First-principles data

trigonal CdPb₂Te₃(11-20) slab (space group P-3m1, No. 164), slab thickness = 11.1 Å by N12-SX => calculated band-gap energy 1.31 eV
Rh₂SrZn, (11-20) thin film, about 11 Å thick, orientation given in the ordered crystal's axes, with cobalt in place of the outermost rhodium by HISS => electron work function 3.35 eV
orthorhombic CrNi₅Rh₂ (space group Pbam, No. 55) by rVV10 => mean density of states in a window of roughly ±0.4 eV centred on EF 1.510 states/eV per atom
BaAl4O7 (space group Pmn21), Ga substituting for Al (site 2 of 2), 6.25% Ga by PBEsol => optical transition energy (median) 10.62 eV